DFT results

With RPBE, we obtain for TiInN2 in P4/mmm a softest optical mode frequency at q = 0 (negative if unstable) of -148.5 cm-1.

Calculations on ordered Ge0.5Sn0.5S in P4mm with rev-vdW-DF2 yield an average volume per atom of 23.3 Å^3/atom.